At the r²SCAN+rVV10//rev-vdW-DF2 level, the reaction Zn(hfac)* → Zn* + hfac* on Ru(0001) (hfac: hexafluoroacetylacetonate) (remark: the same calculation in rev-vdW-DF2 missed its lab check; the saddle has no imaginary mode on a rigid slab; an earlier saddle may be higher) shows a forward activation barrier from the adsorbed reactant of 0.24 eV.
According to r²SCAN+rVV10//rev-vdW-DF2, the reaction TaH3(Cp)* → TaH3* + (Cp)* on N-terminated ε-TaN(10-11) (remark: the same calculation in rev-vdW-DF2 missed its lab check; a much lower path may exist; DFT didn't follow the whole path) has a forward activation barrier from the adsorbed reactant of 1.91 eV.
At the rev-vdW-DF2 level, HCHO* → CH2* + O* on Ir(111) precovered with 13.6 F/nm² (in-plane cell area 1.03 nm²) (remark: this method missed its lab check on clean surfaces' barriers; the barrier may be too high, as the path starts above the reactants' lowest state) shows a forward activation barrier from the adsorbed reactant of 1.54 eV and an activation barrier for the back reaction starting from separately adsorbed products of 0.17 eV.
At the RPBE//rev-vdW-DF2 level, the dissociation of adsorbed NH into adsorbed H and N on Al-terminated Al3Ti(110) shows a forward activation barrier from the adsorbed reactant of 1.39 eV.
At the rev-vdW-DF2 level, the surface reaction RhCl(CO)2_ads → Rh(CO)2_ads + Cl_ads on single-crystal Rh(111) (remark: this method missed its lab check) shows a forward activation barrier from the adsorbed reactant of 0.23 eV and an ETS relative to the gas-phase reactant of -3.34 eV.
According to optB88-vdW//rev-vdW-DF2, the formation of CCCC* and adsorbed atomic carbon from CCCCC* on Al-terminated gamma-TiAl(110) (remark: the same calculation in rev-vdW-DF2 missed its lab check; the saddle has no imaginary mode on a rigid slab) has a forward activation barrier from the adsorbed reactant of 1.70 eV.
According to RPBE//rev-vdW-DF2, the elementary step CH3CH2C* → CH3CHC* + H* on β-Mo2N(001) (Mo/N termination) has a forward activation barrier from the adsorbed reactant of 0.39 eV.
According to optB88-vdW//rev-vdW-DF2, the elementary step Mo(CO)2(NO)* + * → Mo(CO)(NO)* + CO* on Mo(321) (remark: the same calculation in rev-vdW-DF2 missed its lab check; the saddle has no imaginary mode on a rigid slab) has a forward activation barrier from the adsorbed reactant of 0.54 eV.
According to RPBE//rev-vdW-DF2, the elementary step Ni(CH2CHCH2)2* → Ni(CH2CHCH2)* + CH2CHCH2* on NiSi(111) with mixed Ni/Si termination has a forward activation barrier from the adsorbed reactant of 0.82 eV and an ETS relative to the gas-phase reactant of -0.97 eV.
According to RPBE//rev-vdW-DF2, the reaction Al(Cp)* → Al* + (Cp)* on Al/Rh-terminated RhAl(110) (remark: DFT didn't follow the whole path) has a forward activation barrier from the adsorbed reactant of 1.59 eV and an ETS relative to the gas-phase reactant of -0.82 eV.
At the RPBE//rev-vdW-DF2 level, dissociation of adsorbed CH3CH(CH2)CH3 into CH3C(CH2)CH3* and H* on Al-terminated θ-CuAl2(001) shows a forward activation barrier from the adsorbed reactant of 1.03 eV.
At the optB88-vdW//rev-vdW-DF2 level, SiClN(CH3)2(ads) → N(CH3)2(ads) + SiCl(ads) on TiSi(210) (Si termination, cell axes b < c < a) (remark: the same calculation in rev-vdW-DF2 missed its lab check; the saddle has no imaginary mode on a rigid slab) shows a forward activation barrier from the adsorbed reactant of 1.04 eV.
At the RPBE//rev-vdW-DF2 level, the surface reaction BHBr_ads → BBr_ads + H_ads on single-crystal W(110) shows a forward activation barrier from the adsorbed reactant of 0.21 eV.
At the optB88-vdW//rev-vdW-DF2 level, the reaction cyclo[C(CH3)(Si)CHCHCHCH]* → (MeCp)* + Si* on Si-terminated PtSi(011) (axes b < a < c) (remark: the same calculation in rev-vdW-DF2 missed its lab check) shows a forward activation barrier from the adsorbed reactant of 0.62 eV.
According to r²SCAN+rVV10//rev-vdW-DF2, CCHCHC* → 2 CHC* on Al/Ni-terminated NiAl(110) (remark: the same calculation in rev-vdW-DF2 missed its lab check) has a forward activation barrier from the adsorbed reactant of 1.31 eV.
At the RPBE//rev-vdW-DF2 level, the elementary step CpH* → (Cp)* + H* over Ni(111) shows a forward activation barrier from the adsorbed reactant of 0.38 eV and an ETS relative to the gas-phase reactant of 0.13 eV.
According to RPBE//rev-vdW-DF2, the surface step Al(CH2CHCH2)(N(CH3)2)* → Al(CH2CHCH2)* + N(CH3)2* on the Al/Co-terminated CoAl(110) surface has a forward activation barrier from the adsorbed reactant of 0.88 eV.
At the rev-vdW-DF2 level, decomposition of adsorbed COH to adsorbed OH and adsorbed atomic carbon on the Co(0001) surface (remark: this method missed its lab check) shows a forward activation barrier from the adsorbed reactant of 1.51 eV.
According to optB88-vdW//rev-vdW-DF2, the splitting of adsorbed N(CH3)2 into adsorbed CH3NCH2 and one hydrogen adatom on the silicon-terminated (210) face of HfSi (axis lengths b < c < a) (remark: the same calculation in rev-vdW-DF2 missed its lab check) has a forward activation barrier from the adsorbed reactant of 0.95 eV.
According to RPBE//rev-vdW-DF2, the reaction Al(acac)(CH3)* → Al(acac)* + CH3* on Al-terminated RuAl(100) (acac: acetylacetonate) has a forward activation barrier from the adsorbed reactant of 1.75 eV.
According to RPBE//rev-vdW-DF2, the reaction (Cp)* → CHCHCHCHCH* on Si-terminated NbSi2(10-12) has a forward activation barrier from the adsorbed reactant of 1.54 eV.
At the RPBE//rev-vdW-DF2 level, the reaction Ta(Cp)* → Ta(cyclo[CCHCHCHCH])* + H* on Si-terminated TaSi2(10-12) shows a forward activation barrier from the adsorbed reactant of 1.92 eV.
According to optB88-vdW//rev-vdW-DF2, the reaction H2* → 2 H* on Si-terminated tetragonal MoSi2(112) precovered with 16.9 Si per nm² (in-plane cell area 1.24 nm²) (remark: the same calculation in rev-vdW-DF2 missed its lab check on clean surfaces' barriers; the surface itself rearranges; the layer rearranges into a lower form than its reference; the layer has a lower arrangement that the search missed; counts from the reactant's rearranged layer) has a forward activation barrier from the adsorbed reactant of 0.81 eV and an activation barrier for the back reaction starting from separately adsorbed products of 2.18 eV.
At the RPBE//rev-vdW-DF2 level, the reaction Ni(CH2CHCH2)* → Ni(CH2CHCH)* + H* on Ni-terminated δ-Ni2Si(100) (axes b < a < c) shows a forward activation barrier from the adsorbed reactant of 0.86 eV.
At the optB88-vdW//rev-vdW-DF2 level, Cl transfer from adsorbed SiCl2I to the Si/Ti-terminated C54-TiSi2(131) surface (unit cell with a < b < c) to give SiClI* and Cl* (remark: the same calculation in rev-vdW-DF2 missed its lab check; the saddle is mainly another motion than the bond's breaking; further bonds break past the saddle) shows a forward activation barrier from the adsorbed reactant of 0.49 eV.